First-principles data

When Ag5F8 (space group C2/m, No. 12) is calculated with r2SCAN, the magnetic moment is 0.08 μ_B/atom. When V2Ag2O7 (space group C2/c, No. 15) is calculated with r2SCAN, the magnetic moment is 0.00 μ_B/atom. We ran r²SCAN+U on Cu3Sc2Se6O18 (space group P2_1/c, No. 14) and found that its magnetic moment is 0.00 μ_B/atom. When TaMoCo4 (space group F-43m) is calculated with r2SCAN, the magnetic moment is 1.27 μ_B/atom. When Hf2CoSi2 (space group C2/m) is calculated with r2SCAN, the magnetic moment is 0.00 μ_B/atom. We ran r2SCAN on Ir4FeY2P3 (space group P-4m2, No. 115) and found that its magnetic moment is 0.00 μ_B/atom. We ran r2SCAN on Sn5AlMn6Zr (space group P-6m2, No. 187) and found that its magnetic moment is 0.00 μ_B/atom. We ran r2SCAN on Pu3Li4AsS8 (space group R-3m, No. 166) and found that its magnetic moment is 0.94 μ_B/atom.